Simulation summary

We ran r2SCAN on LaZn₂Al₂(100) (I4/mmm, No. 139) and found that its surface energy γ is 1.29 J m-2.

We ran r2SCAN on the (112) surface of Ag3VO4 (I-42m) and found that its surface energy γ is 0.41 J m-2.

When the (120) surface of PtS (P42/m) is calculated with r²SCAN+rVV10 (remark: may be polar), the surface energy γ is 1.43 J m-2.

We ran r2SCAN on La₁₆IrSi₁₁(001) (P4̄, No. 81) (remark: perhaps lowered by a distortion) and found that its surface energy γ is 0.98 J m-2.

When YMgCo₂Ni₂(001) (Imm2, No. 44) is calculated with r2SCAN, the surface energy γ is 1.80 J m-2.

We ran r²SCAN+rVV10 on K₂TeOF₄(010) (Cmcm, No. 63) and found that its surface energy γ is 0.18 J m-2.

We ran r2SCAN on the (120) surface of Y16Al15MoO48 (P-1) and found that its surface energy γ is 1.65 J m-2.

We ran r2SCAN on TaVW(101) (P4/nmm, No. 129) and found that its surface energy γ is 2.96 J m-2.

We ran r²SCAN+rVV10 on the (110) surface of KCaAsTe3 (P21/c) and found that its surface energy γ is 0.31 J m-2.

When Hf₆CoGa₂(101̄0) (P6̄2m, No. 189) (spin-paired calculation) is calculated with r2SCAN, the surface energy γ is 1.96 J m-2.

We ran r2SCAN on ThCoGa(112̄1) (P6̄2m, No. 189) (spin-paired calculation) and found that its surface energy γ is 1.37 J m-2.

We ran r2SCAN on SrPd₄Si₂(100) (P4₂/mnm, No. 136) and found that its surface energy γ is 1.09 J m-2.

When LiScO₂(001) (I4₁/amd, No. 141) is calculated with r²SCAN+rVV10, the surface energy γ is 1.14 J m-2.

We ran r²SCAN+rVV10 on ScZr₂Sb(212) (P4₂/mmc, No. 131) and found that its surface energy γ is 1.48 J m-2.

We ran r²SCAN+U on the (041) surface of BaMnF4 (Cmc21) and found that its surface energy γ is 0.52 J m-2.

We ran r2SCAN on TiTaN(011̄3) (P3m1, No. 156) and found that its surface energy γ is 2.99 J m-2.

We ran r²SCAN+rVV10 on AgHg₂BS₄(110) (Pmn2₁, No. 31) (remark: perhaps lowered by a distortion) and found that its surface energy γ is 0.34 J m-2.

We ran r2SCAN on the (01-2) surface of Be8PbSn7As12P4 (P1) and found that its surface energy γ is 0.86 J m-2.

We ran PBEsol on TaBe(021) (Cmcm, No. 63) and found that its surface energy γ is 3.14 J m-2.

We ran r2SCAN on InSbTe₃(011̄8) (R3m, No. 160) and found that its surface energy γ is 0.20 J m-2.

When ordered In₀.₂Al₀.₈Sb(152) (Imm2, No. 44) is calculated with r2SCAN, the surface energy γ is 0.60 J m-2.

We ran r2SCAN on the (010) surface of HfVIr (Cmcm) and found that its surface energy γ is 2.84 J m-2.

When D022-TiGa₃(112) is calculated with r2SCAN, the surface energy γ is 1.34 J m-2.

When the (001) surface of Ag8Cd4PdGe3Te12Se4 (Cm) is calculated with r²SCAN+rVV10 (remark: perhaps lowered by a distortion), the surface energy γ is 0.37 J m-2.

We ran r2SCAN on HfTi₃N(001) (C2/m, No. 12) and found that its surface energy γ is 1.93 J m-2.

When the (0001) surface of Mn6SbO12 (R-3) is calculated with r2SCAN, the surface energy γ is 0.64 J m-2.

When Zr₃Ga₂(310) (P4/mbm, No. 127) is calculated with r2SCAN, the surface energy γ is 1.89 J m-2.

We ran r2SCAN on Sc₇In₈TiSe₁₆(131̄) (C2/m, No. 12) and found that its surface energy γ is 0.38 J m-2.

When the (110) surface of Hf2TiN3 (I4/mmm) is calculated with PBEsol, the surface energy γ is 1.60 J m-2.

We ran r2SCAN on LuZrCN(110) (P4/mmm, No. 123) and found that its surface energy γ is 1.56 J m-2.

When ordered Hf₀.₂Zr₀.₈C(110) (I4/mmm, No. 139) is calculated with r2SCAN, the surface energy γ is 1.74 J m-2.

When the (112) surface of MoFeSi (Pnma) is calculated with r2SCAN, the surface energy γ is 2.20 J m-2.